Computed values

Q: What does PBEsol+D3(BJ) give for orthorhombic Cu2ZnSnSe2S2 (space group Pmn21)?
A: The calculated E_gap is 0.0 eV.